When the aqueous cleavage of the Ga-P bond of Ga(OH)2(H2O)-PH2 (a cluster model of GaP) by HF (1 further explicit water, etchant at 1 mol/L, a path on which the metal first binds the new group) is calculated with PBE0-D3(BJ)/SMD//B3LYP-D4 (remark: this method missed its lab check; the metal has fewer neighbors than in many solids, so may react far more easily than its film; the metal may hold too few waters; ωB97M-V's barriers on metals are below measured ones), the Gibbs free energy barrier at 25 °C (largest rise from the reactants or any preceding minimum) is 57.7 kJ/mol and the per-bond log10 TST rate (rate in s⁻¹) for 1 M etchant at T = 25 °C is 2.7.

We ran DFT-r2SCAN on a Ga atom (bonded to 4 O; 3.63 Å from the defect) at an O vacancy holding one H (charge +1; as H on metal; the missing O was bonded to 2 In, 1 Ga and 1 Zn; nearest metals Ga at 1.8 Å, Zn at 2.0 Å, In at 2.5 Å, In at 3.1 Å and In at 3.7 Å) in a-InGaZnO₄ (low density, 5.24 g/cc) (remark: such values missed their lab check; a learned potential made the glass; the sign means little, as η is near 1) and found that its ⁷¹Ga quadrupole coupling constant (C_Q) is -14.0 MHz and its electric field gradient asymmetry parameter is 0.99.

When the reaction EtI → I* + C2H5* (EtI = iodoethane) on amorphous Al₂O₃ surface with an OH density of 7.2 nm⁻² (in-plane cell area 1.11 nm², pressure of the gas 10 Pa) is calculated with transition-state theory on r2SCAN+rVV10 (remark: this method missed its lab check on sticking probabilities; one patch of a glass that a learned potential made; other bonds change too; the slab has a lower form; with estimated vibrations), the lg(A/s⁻¹) for the forward reaction of the adsorbed reactant, T = 250 °C is 12.0 and the log10 of the surface reaction rate constant relative to the adsorbed state, k in s⁻¹, T = 250 °C is 0.0.

When the reaction O-H* + Mo(PhEt)2 → O-Mo(PhEt)(PhEt·H)* (Mo(PhEt)2 = bis(ethylbenzene)molybdenum) on amorphous SiO2 with 4.1 OH per nm² (1.45 nm² cell) is calculated with optB88-vdW//r2SCAN+rVV10 (remark: r2SCAN+rVV10 missed its lab check on barriers; a lower path may exist; an approximate top, which may be no true saddle; one patch of a glass that a learned potential made; the slab has a lower form), the E_TS − E_IS, with the adsorbed state as initial state (IS) is 0.96 eV and the transition-state level, with the zero of energy at the separated reactants is -0.50 eV.

When surface decomposition of C₂H₂* to CHC* + H* on the Al termination of Al₃Ta(110) is calculated with r2SCAN+rVV10//rev-vdW-DF2 (remark: not checked against measurements), the surface reaction energy ΔE, each adsorbate in its own cell is 0.62 eV.

When rutile SnO₂ (stress-free, space group P42/mnm, the ideal rutile cell's axes a ≤ b) is calculated with DFT-PBEsol, the unit-cell dimension a is 4.769 Å, the unit cell parameter b is 4.769 Å, the c lattice parameter is 3.211 Å and the volume per formula unit is 36.52 Å³.

We ran rev-vdW-DF2//r2SCAN+rVV10 on the reaction HBr(g) → Br(surface) + 1/2 H2(g) on initially bare Al(110), after adsorbing 17.8 Br per nm² (0.90 nm² cell) (remark: r2SCAN+rVV10 missed its lab check; a rebuilt layer, which a real surface needn't reach) and found that its average reaction energy from zero to this coverage is -1.23 eV.

When cadmium-doped ZnO, hexagonal BN-like polymorph with planarity enforced, 41.7% cation-site doping (zero pressure, one Zn₂₈Cd₂₀O₄₈ SQS) is calculated with r2SCAN+rVV10, the volume/cation is 25.59 Å³ and the ratio of the c to the a lattice parameter is 1.283.

When a Zn atom (bonded to 4 O; 3.68 Å from the defect) at interstitial H (charge -1; as a hydroxyl; nearest metals Zn at 2.5 Å, Zn at 2.5 Å, In at 2.5 Å, Zn at 2.6 Å and Zn at 2.8 Å) in amorphous In-Zn oxide (In:Zn = 1:2) is calculated with DFT-r2SCAN (remark: not checked against measurements; a learned potential made the glass; metals trap two of the electrons, and in HSE06 such forms are almost never as stable as charge +1; without the cell's charged background, about 0.2 eV higher per unit of positive charge; with the core hole its sign may differ), the initial-state chemical shift of the Zn 1s binding energy from its mean in the defect-free film is 0.36 eV and the initial-state contribution to the Zn 1s binding energy shift, referenced to the same atom with no defect present is 0.17 eV.

When the dissociation of adsorbed CF₃C(O)CC(O)CF₂O into adsorbed CF₂C(O)CC(CF₃)O and O on Cu(111) is calculated with rev-vdW-DF2, the length of the breaking C-O bond in the transition state is 2.35 Å, the absolute value of the transition-state imaginary frequency, frozen slab is 133 cm⁻¹, the total net Bader charge of the adsorbed species in the TS geometry is -1.91 e and the zero-point energy contribution to the forward activation barrier is -0.06 eV.

When a single gas-phase pair of neutral Mn and Ge atoms (lowest state identified, spin-unrestricted SCF) is calculated with scalar-relativistic CCSD(T) (remark: less sure, as one determinant describes the pair poorly; unlike r2SCAN's), the 2M_S at R = 1.4 Å is 3.

When cubic TaC (tantalum(IV) carbide) [Fm3̄m, no. 225] (tensile loading in the [100] direction, uniaxial stress state) is calculated with DFT-r2SCAN, the strain energy at 1% tensile strain is 2.5 meV/atom, the strain energy at 2.5% tensile strain is 14.6 meV/atom and the strain energy at 5% tensile strain is 51.6 meV/atom.